| crystal | space group | theory | result |
|---|---|---|---|
| Cr3C | Pnma | DFT (r2SCAN) | d ln M/d ln V 9.95; bulk modulus 184 GPa |
| LiScNiSn | F-43m, cubic | hybrid DFT (HSE06) | calculated VBM–CBM gap 0.6 eV |
| EuGdAl3O7 | P21, monoclinic | DFT (r2SCAN) | magnetization M 0.0 μB per atom |
| SrGd2O4 | Fd-3m, cubic | DFT (r2SCAN) | K/μ 2.87; longitudinal speed of sound 5.06 km s⁻¹; speed of sound (transverse waves) 2.47 km s⁻¹; average acoustic velocity 2.77 km s⁻¹; Debye temperature 319 K; minimal lattice thermal conductivity (k_min) 0.83 W/mK |
| NpNi4Hg | F-43m, cubic | DFT (r2SCAN) | L* 80; CIELAB a* 1; b* coordinate in CIELAB colour space 2; C* value in CIELAB color space 2 |
| Ba2FeUO6 | Fm-3m, cubic | hybrid DFT (HSE06) | calculated VBM–CBM gap 2.8 eV |
| Ir3CuZn4 | I4/mmm, tetragonal | DFT (r2SCAN) | E_f -0.2 eV per atom |
| ZrAg4Zn5 | P4/mmm, tetragonal | DFT (r2SCAN) | volume 16 Å³ per atom |
| Ge2VF8 | P-1, triclinic | r2SCAN+U+rVV10 | magnetization M 0.0 μB per atom |
| Y2CoInC | P4/mmm, tetragonal | DFT (r2SCAN) | number of electrons in occupied 4d states per Y atom 2.1; centre of gravity of the occupied Y 4d states with respect to the Fermi energy -2.56 eV; number of electrons in occupied 3d states per Co atom 7.6; centre of gravity of the occupied Co 3d states with respect to the Fermi energy -3.00 eV; number of electrons in occupied 5s states per In atom 1.2; centre of gravity of the occupied In 5s states with respect to the Fermi energy -6.08 eV |
| NaLaI4 | P2/m, monoclinic | r2SCAN+rVV10 | electron effective mass 2.30 m0 |
| SrFe(AsO4)2 | C2/m, monoclinic | r2SCAN+U shifted to the HSE06 gap | static refractive index n(0) 2.14; ion-clamped dielectric constant 4.58; real refractive index (589 nm) 2.56; optical birefringence (λ → ∞) 0.212; birefringence value (Δn) at λ = 589 nm 0.490; threshold energy for direct absorption of 1 per micrometer 1.69 eV |
| Rb3CuGe4 | Pmmn | DFT (r2SCAN) | effective electron mass in the c direction 0.30 m0; me* along a 0.82 m0; conduction-band effective mass along b 0.86 m0 |
| TlIn3F10 | Pmma, orthorhombic | DFT (r2SCAN) | E_f -2.7 eV per atom |
| LiH2AsO4 | Pna21, orthorhombic | DFT (r2SCAN) | shortest H–O distance 1.02 Å; shortest As–O distance 1.65 Å; shortest Li–O distance 1.95 Å |
| Th2N2Te | I4/mmm, tetragonal | r2SCAN shifted to the HSE06 gap with spin–orbit coupling | refractive index for 589 nm light polarised normal to the c axis 3.28; RI at 589 nm (along c) 2.96 |